model SiOCH: methylated a-SiO2, 2.8 Si-CH3 nm⁻², 1.4 OH nm⁻², (1,3-cyclohexadiene)(p-cymene)ruthenium adsorbed, 1.45 nm² cell, gas at 10 Pa | transition-state theory on r²SCAN+rVV10 (remark: not checked against measurements; one patch of a glass that a learned potential made; the slab may have a lower form) | log₁₀ of the equilibrium fractional surface coverage of the undissociated molecule at 250 °C, reactions excluded -7.2
amorphous Al2O3 with 7.2 OH/nm², MoOCl4 adsorbed on a full inhibitor layer of acetylacetone (enol) (bound by Hacac + OH* → C5H7O2* + H2O; 3.6 per nm²), 1.11 nm² cell, gas at 10 Pa | transition-state theory on rev-vdW-DF2//r²SCAN+rVV10 (remark: not checked against measurements; one patch of a glass that a learned potential made; the adsorbed precursor is ionized, so this holds only at about one per cell; the slab has a lower form; with estimated vibrations) | log₁₀ of the equilibrium fractional surface coverage of the undissociated molecule at 400 °C, reactions excluded -7.7
a-Si3N4 with 4.3 NH2/nm² and 4.3 NH/nm², tricarbonyl(trimethylenemethane)ruthenium adsorbed on a full inhibitor layer of acetylacetone (enol) (bound by Hacac + NH2* → C5H7O2* + NH3; 3.4 per nm²), 1.16 nm² cell, gas at 10 Pa | transition-state theory on r²SCAN+rVV10 (remark: not checked against measurements; one patch of a glass that a learned potential made; the slab has a lower form; with estimated vibrations) | log₁₀ of the equilibrium fractional surface coverage of the undissociated molecule at 250 °C, reactions excluded -9.8
W(110) (clean surface), tetrakis(dimethylamido)hafnium adsorbed on a full inhibitor layer of 1,2-ethanedithiol (bound by ethanedithiol → C2H4* + 2 S* + H2; 2.0 per nm²), 1.48 nm² cell, gas at 10 Pa | transition-state theory on optB88-vdW//r²SCAN+rVV10 (remark: not checked against measurements; the inhibitors move aside, over an unknown barrier; with estimated vibrations) | log₁₀ of the equilibrium fractional surface coverage of the undissociated molecule at 250 °C, reactions excluded -8.2
Ru(0001) (clean surface), MoCl5 adsorbed, 1.01 nm² cell, gas at 10 Pa | transition-state theory on rev-vdW-DF2//r²SCAN+rVV10 (remark: this method missed its lab check on desorption) | log₁₀ of the equilibrium fractional surface coverage of the undissociated molecule at 250 °C, reactions excluded 0.0
amorphous HfO2 with 6.7 OH/nm², WCl5 adsorbed, 1.19 nm² cell, gas at 10 Pa | transition-state theory on rev-vdW-DF2//r²SCAN+rVV10 (remark: not checked against measurements; includes a rearrangement of the surface; one patch of a glass that a learned potential made) | log₁₀ of the equilibrium fractional surface coverage of the undissociated molecule at 250 °C, reactions excluded 0.0
Cu(111) (clean surface), tetrakis(dimethylamido)hafnium adsorbed on a full inhibitor layer of pivalic acid (bound by tBuCOOH → C5H9O2* + ½ H2; 3.4 per nm²), less one molecule per cell,, 1.48 nm² cell, gas at 10 Pa | transition-state theory on rev-vdW-DF2//r²SCAN+rVV10 (remark: not checked against measurements; the inhibitors move aside, over an unknown barrier; with estimated vibrations) | log₁₀ of the equilibrium fractional surface coverage of the undissociated molecule at 250 °C, reactions excluded -10.4